Calculated properties

Crystal, Space group, Case, Method, Remark, Result, expt.
Rb4TlF5, I4, "neutral F vacancy (6-fold site), 40-atom cell", DFT (PBEsol), -, cell spin magnetic moment 1 μB; largest local magnetic moment (spin contribution) 0.090 μB, -
La3Sb2S, P-3m1, "Va_{S}[0], 24-atom supercell, referenced to the pure elements", DFT (PBEsol), -, energy of formation 4.93 eV, -
Pd6SnTe2(100) slab, I4mm, 8.0 Å thin film, optB88-vdW, -, calculated bandgap energy 0.00 eV, -
Ga2O3(010) slab, Pbcn, 10.0 Å thin film, HSE06 hybrid DFT, -, E_vac − E_CBM 5.00 eV, Ga2O3 (C2/m): electron affinity 4 eV
Ta2Pt3S2Se8, P-1, "Bi_{Ta}, substituted fraction x = 1/4", optB88-vdW, doubtful: it includes the strain energy of another functional's geometry, substitution energy E_sub 2.43 eV, -
TiAl3N4(100) slab, I4/mmm, 10.3 Å thin film, optB88-vdW, -, work function Φ 2.49 eV, -
NbVO5, Pnma, "S_{O} (site 4 of 4), substituted fraction x = 1/20", evGW0@r²SCAN, -, calculated widest DOS gap near the Fermi level EF 3.291 eV; calculated ε(lowest unoccupied) − ε(highest occupied) 3.291 eV, -
ordered Mg0.25Hg0.5Zn0.25S, P3m1, "Cd_{Hg} (site 2 of 2), doped with 25% cadmium", DD-r²SCANH, -, calculated widest DOS gap near the Fermi level EF 1.820 eV; calculated ε(lowest unoccupied) − ε(highest occupied) 1.820 eV, -
ordered HfS0.5Se1.5, P2/m, "isolated sheet, N = 2 layers", HISS+SOC, -, ionization potential (IP) 6.38 eV, -
IrGa4Al, I4/mcm, -, HSE06 hybrid DFT, -, electronic DOS in a window of about ±0.4 eV centered on the Fermi energy 0.276 states/eV per atom; Voigt–Reuss–Hill shear modulus 41.82 GPa; VRH-averaged elastic modulus E 111.4 GPa; C11 173.3 GPa; C12 51.47 GPa; C13 75.58 GPa, -
CaSe2O5, C2/c, "Cu_{i}[0], 32-atom supercell", r²SCAN0, "doubtful: differences from other cells or methods may come from unequal k-meshes, smearings or other settings", largest local magnetic moment (spin contribution) 0.189 μB, -
CrAl8, I4/mmm, "neutral H interstitial, 27-atom cell", DFT (PBEsol), -, electronic DOS in a window of about ±0.4 eV centered on the Fermi energy 0.523 states/eV per atom; near-EF spin polarization -5.74 %; cell spin magnetic moment 7.064 μB; largest local magnetic moment (spin contribution) 2.205 μB, -
Sc3RhIn3Sn2, P31m, "Rh_{Sc}[0], 27-atom supercell", r²SCAN+rVV10, -, electronic DOS in a window of about ±0.4 eV centered on the Fermi energy 0.376 states/eV per atom, -
Mg2ZnSi, -, "thin (010)-oriented layer, roughly 8 angstroms thick, using the ordered phase's crystallographic axes, outermost magnesium atoms replaced by aluminum", HSE06 hybrid DFT, -, electronic DOS in a window of about ±0.2 eV centered on the Fermi energy 0.339 states/eV per atom, -
Ir2Ni4GaSi, P-4m2, "In_{Si}, substituted fraction x = 1/4", r2SCAN meta-GGA, -, electronic DOS in a window of about ±0.4 eV centered on the Fermi energy 0.723 states/eV per atom; near-EF spin polarization -49.58 %; cell spin magnetic moment 11.1 μB; largest local magnetic moment (spin contribution) 0.882 μB, -
Mg2Rh3Si(010) slab, Cmmm, 6.3 Å thin film, DFT (PBEsol), -, surface energy σ 1.99 J/m2, -
MgNiIn, Pnma, "(100) surface, 8.5 Å film", DFT-LDA, -, work function Φ 4.05 eV, -
SnSi2Ge3, P6_3mc, "Va_{Si}[0] (site 2 of 2), 36-atom supercell, referenced to the pure elements", DFT-LDA, doubtful: it includes the strain energy of another functional's geometry, energy of formation 0.71 eV, -
ordered PbS0.25Se0.75, P-1, -, DFT (PBEsol), -, calculated ε(lowest unoccupied) − ε(highest occupied) 0.173 eV, -
Sc2SnO2, I4/mmm, -, MACE-MPA-0 (machine-learned potential), -, average volume per atom 17.4 A^3/atom, -
AgAu2VSe4, P-42m, -, SCAN+rVV10, -, electron effective mass 1.53 m₀, -
Zn2SiO4-V, Imma, "Cu substituting for Zn (site 2 of 3), 1 in 8", HSE06 hybrid DFT, -, calculated widest DOS gap near the Fermi level EF 3.469 eV; calculated ε(lowest unoccupied) − ε(highest occupied) 3.469 eV; cell spin magnetic moment 1 μB; largest local magnetic moment (spin contribution) 0.778 μB, "undoped Zn2SiO4 (willemite, R-3): band gap 5.4 eV"
Au3Ag2In, Pmmn, -, PET-MAD-S 1.6 (machine-learned potential), -, formation energy -0.07 eV per atom, -
Y4CTe2, C2/m, "(001) surface, 14.6 Å film", vdW-DF-cx, doubtful: it includes the strain energy of another functional's geometry, surface energy σ 0.73 J/m2, -
Ag2Au2AsF(010) slab, Fdd2, 7.1 Å thin film, HSE06 hybrid DFT, -, E_vac − E_CBM 5.18 eV, -
Pb4SnTe5(100) slab, Immm, 6.8 Å thin film, HSE06 hybrid DFT, doubtful: the gap is so narrow that the bands may be crossed or inverted, calculated bandgap energy 0.08 eV, "Pb0.8Sn0.2Te (alloy, Fm-3m): band gap 0.21 eV (300 K, p-type, near-surface region, from extrapolation of capacitance curve, electrolyte capacitance-voltage)"
Sc4PdNi3(10-10) slab, R-3m, 6.5 Å thin film, HSE06 hybrid DFT, -, work function Φ 3.27 eV, -
In5Al, Fmmm, "Ge_{Al}, substituted fraction x = 1/4", r2SCAN meta-GGA, -, electronic DOS in a window of about ±0.4 eV centered on the Fermi energy 0.417 states/eV per atom, -
HfTi2Si2, P4/mbm, "Va_{Ti}[0], 30-atom supercell, referenced to the pure elements", r²SCAN+SOC, doubtful: it includes the strain energy of another functional's geometry, energy of formation 3.75 eV, -
Ba2AuCu, R3m, "(11-20) surface, 9.1 Å film", HSE06 hybrid DFT, -, calculated bandgap energy 0.00 eV, -
La3Ag3In(001) slab, P-1, 14.6 Å thin film, r²SCAN+SOC, -, work function Φ 3.05 eV, -
FrLuS2, R-3m, -, r²SCAN+SOC, -, formation energy -2.05 eV per atom, -